Crystal  Symmetry  System  Theory  Remark  Result
SiCl₂I on the Si/Ti-terminated (0001) surface of Ti₅Si₃  -  -  rev-vdW-DF2  the program warned about an electronic state  minimum adsorbate–surface Cl–Ti distance 2.63 Å; minimum adsorbate–surface Si–Ti distance 2.58 Å; minimum adsorbate–surface I–Ti distance 2.98 Å; maximum Cl–Si bond distance in the adsorbate 2.17 Å; intra-adsorbate Si–I bond length 2.56 Å
GaP (F-43m) with C on 3.12% of the P sites (7.7×10²⁰ cm⁻³)  -  periodic array of neutral dopants, at the undoped r2SCAN lattice, no spin-orbit coupling  TASK on r²SCAN geometries  the same calculation in HSE06 missed its lab check  calculated E_g(doped) − E_g(undoped), taken between host-like band edges 0.002 eV
Zr₂Al₂O₇ in the amorphous state  -  reaction Al-O + HCl → Al-Cl + H-O of one molecule with one Al-O bond, single typical site, bond length 1.81 Å, target Al coordination: 5 O, leaving O coordination: 1 Al and 2 Zr, angles to the bond at O: 101°, 125°  r²SCAN on r²SCAN+rVV10 geometries  the same calculation in r2SCAN+rVV10 missed its lab check on reaction energies; a learned potential made the glass; other bonds change too; the search is unsure in glasses with a metal; the molecule falls apart with no barrier; the attacked bond doesn't fully break  ΔE_rxn (vs. free molecule + empty glass, negative = favourable) 2.00 eV
HfO₂/SiO₂ bilayer on (001) silicon  -  Si atom (bonded to 3 O at 1.66 to 1.84 Å and 1 Hf at 2.80 Å; 1.3 Å from the defect's centre; 0.7 Å into the amorphous SiO2 from the SiO2/HfO2 interface nearest the channel's upper face) at an O vacancy (charge 0; 0.1 Å into the amorphous HfO2 from the SiO2/HfO2 interface nearest the channel's upper face) in a stack  PBEsol ΔSCF on HSE06 geometries  atoms' shifts narrowly missed their lab check; one small model of the interface; includes a wider rearrangement of the stack; atoms move off their sites; a final state kept from drawing electrons into an empty level; the frozen core made Si's shifts 12% too large in test molecules  change in the same atom's Si 2p binding energy on introducing the defect -0.80 eV; initial-state contribution to the Si 2p core-level shift relative to the same atom without the defect -0.31 eV; final-state contribution to the Si 2p core-level shift relative to the same atom without the defect -0.49 eV
RuCp2 adsorbate on the bare Mo(110) surface  -  molecular adsorbate, areal density 0.89 nm⁻²  r²SCAN+rVV10  partly dissociated, with a bond stretched by over 18%  deformation energy of the substrate 0.37 eV; ΔE_def of the adsorbate 7.68 eV
fluorinated m-ZrO₂(-111) with 18.0 F/nm²  -  reaction Zr* + 4 F* + 4 CH3SH(g) → Zr vacancy + Zr(SCH3)4(g) + 4 HF(g) at a top Zr atom (originally bonded to 6 F; already out on the surface, 6.4 Å from its lattice site), rebuilt surface geometry, in-plane cell area 1.33 nm²  ωB97M-V//r²SCAN+rVV10  r2SCAN+rVV10 missed its lab check on which materials etch; the surface has many rebuilt forms, and lower ones may exist; the surface is metastable, as it has a lower form  overall reaction energy per atom removed 6.32 eV
amorphous MgAl2O4  -  one Kr atom  r²SCAN on r²SCAN+rVV10 geometries  not checked against measurements; a learned potential made the glass; in some cells a lower path may be missing, or the top is approximate, as no saddle converged  median E_a for permeation (highest transition state on the easiest route through the glass vs. the free gas, n = 5 cells) 6.03 eV; median diffusion barrier over 5 cells (highest point on the lowest-barrier path through the glass, relative to the lowest-energy site) 4.02 eV
θ-alumina  C2/m, #12  Hfᵢ migration, path: the lowest for long-range travel along one line, charge +2  DFT (r2SCAN)  depends on the cell's size; a rival form or path lies close; not checked against measurements  minimum eigenvalue of ΔP_ij = P_ij(saddle) − ⟨P_ij(ground state)⟩, averaged over orientations, P being the elastic dipole tensor (positive for expansion) -23.8 eV; middle principal value of the elastic dipole difference between the transition state and the orientational average of the ground state, positive for expansion -14.3 eV; max. principal value of the migration dipole tensor, transition state minus orientational average of the ground state (> 0 for expansion) 7.4 eV